Computed values

(10$\bar{1}$0)-oriented wurtzite aluminum arsenide surface (P6$_3$mc), 10.4 Å thick | r2SCAN+D4 | ionization potential (IP): 5.6 eV [lab value: AlAs (F-43m): ionisation energy 6 eV]
GaTeCl, nanosheet | AM05 | ionization potential (IP): 6.5 eV
(001)-oriented yttrium niobate surface (P2/c), 7.9 Å thick | HSE06@PBE | ionization potential (IP): 8.4 eV
AgInTe2 (I-42d), (110) surface, 4.6 Å film | DFT-PBE | ionization potential (IP): 5.4 eV
(10$\bar{1}$0)-oriented Zn$_2$SSe surface (P6$_3$mc), 6.8 Å thick | DFT-PBE | ionization potential (IP): 5.7 eV
(010)-oriented Ta$_2$AsP surface (Imm2), 3.4 Å thick | PBE+SOC | ionization potential (IP): 4.8 eV
(0001)-oriented β-silicon nitride surface (P6$_3$/m), 7.3 Å thick | HSE06@PBE | ionization potential (IP): 6.7 eV
boron nitride (P$\bar{6}$m2), nanosheet, 1-layer slab | DFT (LDA) | ionization potential (IP): 6.1 eV
indium monotelluride (P6$_3$/mmc), nanosheet, 2 ML | PBEsol+D3 | ionization potential (IP): 4.9 eV
anatase-type SnO2 (I41/amd), (001) surface, 5.2 Å film | hybrid DFT (HSE06) (remark: doubtful: the step to a band edge, which was taken from another method's bands, may not hold here) | ionization potential (IP): 7.5 eV [lab value: SnO2 (P42/mnm): ionisation energy 8.6 eV]
hafnium trisulfide (P2$_1$/m), nanosheet, 1-layer slab | DFT (LDA) | ionization potential (IP): 6.1 eV
Pb4SSe3 (P4/mmm), (110) surface, 6.0 Å film | hybrid DFT (HSE06) | ionization potential (IP): 4.7 eV
BiSbSe2Te (R3m), sheet, 2 layers | PBE+D3(BJ) | ionization potential (IP): 5.3 eV
InGaSSe, substitutional Te impurity at the Se site in a sheet, 1-in-9 replacement | BLYP (remark: doubtful) | ionization potential (IP): 5.7 eV
(001)-oriented YSc$_4$N$_5$ surface (I4/m), 6.8 Å thick | DFT (r2SCAN) | ionization potential (IP): 3.5 eV
Nb2O5 (Pmmn), (010) surface, 19.3 Å film | HSE06@PBE | ionization potential (IP): 7.0 eV [lab value: Nb2O5 (phase not stated): ionisation energy 7.79 eV]
(001)-oriented B1 zinc oxide surface, 17.1 Å thick | DFT-PBEsol | ionization potential (IP): 5.2 eV [lab value: ZnO (P63mc): ionisation energy 7.92 eV]
Pt$_4$SeS$_7$ (P3m1), nanosheet, 1-layer slab | r2SCAN+D3(BJ) (remark: doubtful) | ionization potential (IP): 6.6 eV
GaAl$_2$N$_3$, thin film exposing the (010) face, ~14 Å thick ({110} of the parent cubic lattice), outermost Al replaced by In | DFT-PBE | ionization potential (IP): 4.5 eV
In2SeS (P-3m1), sheet, 2 layers | r2SCAN+D3(BJ) | ionization potential (IP): 6.2 eV
tungsten sulfoselenide, nanosheet | PBE+rVV10L (remark: doubtful) | ionization potential (IP): 5.1 eV
(010)-oriented MgSnO$_2$ surface (P2$_1$/m), 3.5 Å thick | DFT (LDA) | ionization potential (IP): 5.0 eV
hafnium diselenide, nanosheet | DFT-PBEsol | ionization potential (IP): 5.5 eV
(110)-oriented beta-silicon carbide surface, 9.2 Å thick hydrogen-passivated film | PBE0@PBE | ionization potential (IP): 6.1 eV
sodium lanthanum oxide, thin film exposing the (110) face, ca. 8 Å thick, outermost lanthanum exchanged for lutetium | DFT-PBEsol | ionization potential (IP): 4.4 eV
Ca2Cl3Br (P-6m2), (11-20) surface, 11.8 Å film | revPBE+D3(BJ) | ionization potential (IP): 6.2 eV
(010)-oriented GaAl$_2$Sb$_3$ surface (Imm2), 19.6 Å thick | hybrid DFT (HSE06) | ionization potential (IP): 5.1 eV
SnGe3 (R3m), (11-20) surface, 8.3 Å film, hydrogen-capped | DFT-PBE | ionization potential (IP): 4.5 eV
KAgIn2Se2 (P-3m1), (11-20) surface, 8.1 Å film | DFT-PBE | ionization potential (IP): 3.9 eV
Ga4AlSb5 (Imm2), (100) surface, 8.8 Å film | DFT (LDA) | ionization potential (IP): 4.7 eV
alpha-NaS (P-62m), (10-10) surface, 17.7 Å film | revTPSS | ionization potential (IP): 3.8 eV
germanium monosulfide, nanosheet | DFT-PBEsol | ionization potential (IP): 5.0 eV